Computed values

trigonal CeNiUO6 (P-31c) / r2SCAN+U shifted to the HSE06 gap / direct optical absorption onset E_onset at 1 μm⁻¹: 3.12 eV / computed absorption onset relative to the band gap: 0.11 eV / direct optical absorption onset E_onset at 10 μm⁻¹: 3.19 eV / direct optical absorption coefficient α at λ = 589 nm: 0.00 per μm / ideal PCE at 0.5 μm absorber thickness (direct transitions only): 3.5 %
tetragonal Y2MoO6 (P42/mnm) / r2SCAN shifted to the HSE06 gap / direct optical absorption onset E_onset at 1 μm⁻¹: 3.66 eV / computed absorption onset relative to the band gap: 0.39 eV / direct optical absorption onset E_onset at 10 μm⁻¹: 3.81 eV / direct optical absorption coefficient α at λ = 589 nm: 0.00 per μm / ideal PCE at 0.5 μm absorber thickness (direct transitions only): 0.8 %